We ran vdW-DF2 on CH3CH(OH)CH3 on a clean copper (100) surface (0.99 intact molecules per nm²) and found that its shortest bond from adsorbate O to surface Cu is 2.26 Å.